Simulation summary

TiIrO4(100) [I-4m2], slab thickness = 7.7 Å | GGA-PBE | electronic density of states near the Fermi level (within about 0.2 eV): 0.349 states/eV per atom
NiSi2 [P-3m1], (0001) surface, 5.3 Å film | GGA-PBEsol | ⟨dNN⟩: 2.424 angstrom | extent of the slab's atomic coordinates along the surface normal: 3.556 angstrom | shortest interatomic distance d_min: 2.424 angstrom
Co3Cu3Al2(10-10) [R-3m], slab thickness = 4.7 Å | GGA-PBE | E_vac − EF: 4.41 eV
Ba2Ge(010) [Pnma], slab thickness = 5.5 Å | PET-MAD-S 1.6 (machine-learned potential) | surface energy σ: 0.33 J/m^2
MoSi3C4(11-20) [P3m1], slab thickness = 6.2 Å | r²SCAN (remark: doubtful: it includes the strain energy of another functional's geometry) | surface energy σ: 2.40 J/m^2
zirconium oxide, thin film exposing the (010) face, around 10 angstroms thick, outermost oxygen swapped out for selenium | HSE06@PBE | E_vac − E_CBM: 3.94 eV
NaTl-type LiCd [Fd-3m], (111) surface, 11.5 Å film | BLYP | electronic density of states near the Fermi level (within about 0.2 eV): 0.459 states/eV per atom
TaWMo [Fmm2], (010) surface, 11.5 Å film | DFT-LDA (remark: doubtful: it includes the strain energy of another functional's geometry) | surface energy σ: 3.42 J/m^2
InGaAsSb [P3m1] | TPSS | electronic density of states near the Fermi level (within about 0.4 eV): 0.120 states/eV per atom
HfZrTiS6 [R3], sheet, 1 layer | r²SCAN+D3(BJ) | harmonic mean of the directional hole effective masses: 0.241 m_0
Hf4Sn2SiGeO16 [Pmmm] | SevenNet-0+D3(BJ) (machine-learned potential) | K0: 211 GPa
AsNbS4 [Cm] | PBE+D3(BJ) | calculated electronic band gap: 0.00 eV
ordered ZnTe0.5Se0.5 [P-4m2] | PET-MAD-S 1.6 (machine-learned potential) | ΔE_mix vs. F-43m ZnTe and F-43m ZnSe: 21.81 meV per atom
WMoS2Te2 [Pm], sheet, 2 layers | optB88-vdW | calculated electronic band gap: 0.00 eV
ordered Mg0.5Zn0.5O(10-10) [R-3m], slab thickness = 4.4 Å | PBE+D3 (remark: doubtful: it includes the strain energy of another functional's geometry) | surface energy σ: 2.17 J/m^2
ordered W0.5Mo0.5Si2(100) [Cmmm], slab thickness = 9.1 Å | r²SCAN (remark: doubtful: it includes the strain energy of another functional's geometry) | surface energy σ: 2.33 J/m^2